Simulation summary

formula  symmetry  system  method  remark  result
ScCo7Ga16  I4/mmm  dilute Sc solute  DFT-r2SCAN  with the Sc on Ga  heat of solution of the dopant -0.32 eV; heat of solution of the dopant at saturation 1.42 eV; change of volume by one atom of the dopant -0.5 Å³
Nb₁₅TcC₁₆  Im3̄m  dilute Tc impurity  DFT-r2SCAN  -  heat of solution of the dopant 1.01 eV; heat of solution of the dopant at saturation 1.14 eV; change of volume by one atom of the dopant -2.1 Å³; binding energy of the dopant with a vacancy 0.34 eV
UMo₂₆  Im3̄m  dilute U impurity  DFT-r2SCAN  -  heat of solution of the dopant 0.90 eV; heat of solution of the dopant at saturation 0.90 eV; change of volume by one atom of the dopant 3.7 Å³; binding energy of the dopant with a vacancy 0.58 eV
Ru₇IrB₁₆  Imm2  dilute Ir impurity  DFT-r2SCAN  -  heat of solution of the dopant -0.32 eV; heat of solution of the dopant at saturation 0.21 eV; change of volume by one atom of the dopant 1.2 Å³; binding energy of the dopant with a vacancy 0.54 eV
Ta₃₅MoN₁₈  Cm  dilute Mo impurity  DFT-r2SCAN  -  heat of solution of the dopant 0.69 eV; heat of solution of the dopant at saturation 0.77 eV; change of volume by one atom of the dopant -1.6 Å³; binding energy of the dopant with a vacancy 0.41 eV
Ti₁₆Ru₁₅Cu  Fm3̄m  dilute Cu impurity  DFT-r2SCAN  -  heat of solution of the dopant 0.21 eV; change of volume by one atom of the dopant -0.2 Å³; binding energy of the dopant with a vacancy -0.01 eV
Zr7WB16  P6/mmm  dilute W solute  DFT (LDA)  -  heat of solution of the dopant -0.63 eV; heat of solution of the dopant at saturation 0.54 eV; change of volume by one atom of the dopant -5.5 Å³
LaAg₃₅  P4/mmm  dilute La impurity  DFT-r2SCAN  -  heat of solution of the dopant 0.12 eV; heat of solution of the dopant at saturation 1.30 eV; change of volume by one atom of the dopant 19.5 Å³
LaZr₃₅  P6̄m2  dilute La impurity  DFT-PBEsol  -  heat of solution of the dopant 0.64 eV; heat of solution of the dopant at saturation 0.64 eV; change of volume by one atom of the dopant 7.7 Å³; binding energy of the dopant with a vacancy 0.37 eV
Y7HfB16  P6/mmm  dilute Hf solute  DFT-r2SCAN  -  heat of solution of the dopant -0.97 eV; heat of solution of the dopant at saturation 0.51 eV; change of volume by one atom of the dopant -7.6 Å³; binding energy of the dopant with a vacancy -0.35 eV
Ti₁₆Ru₁₅Te  Fm3̄m  dilute Te impurity  DFT-r2SCAN  with the Te on Ti  heat of solution of the dopant 0.37 eV; heat of solution of the dopant at saturation 0.97 eV; change of volume by one atom of the dopant 4.1 Å³; binding energy of the dopant with a vacancy 0.53 eV